Calculated properties

Sn3Se4Te2 in P-3m1, +1.6% uniaxial strain along [11-20] | HSE06+D3(BJ) | volume: 26 Å³/atom
MgIr$_{2}$Sn$_{2}$ in P-3m1, trigonal, +0.75% biaxial strain in the (11-20) plane | OFR2 | volume: 19 Å³/atom
ordered Ga$_{0.5}$Al$_{0.5}$P in Pmm2, orthorhombic | GFN1-xTB (tight binding) | volume: 22 Å³/atom
Fe$_{2}$Co$_{4}$AlGaC$_{2}$ in I4/mmm, tetragonal | MACE-MPA-0 (machine-learned potential) | volume: 11 Å³/atom
MgWF$_{6}$ in Fm-3m, cubic | PBEsol | volume: 15 Å³/atom
HfCdGa$_{2}$ in P4/mmm, tetragonal | r2SCAN | volume: 18 Å³/atom
H$_{3}$SBr in R3m, rhombohedral, -3% uniaxial strain along [1-100] | HSE06+D3 | volume: 16 Å³/atom
La3SnO in Pm-3m | PBEsol | volume: 25 Å³/atom